We ran GGA-PBEsol on Fe6In5Pb intermetallic [Immm] and found that its mixing enthalpy with respect to P6/mmm FeIn and P6/mmm FePb is -28.72 meV atom⁻¹, its isotropic Poisson ratio (VRH) is 0.267, its isotropic aggregate V_P is 4.746 km/s, its polycrystalline shear wave velocity is 2.677 km/s and its Debye temperature Θ_D from the average sound velocity is 341.2 K.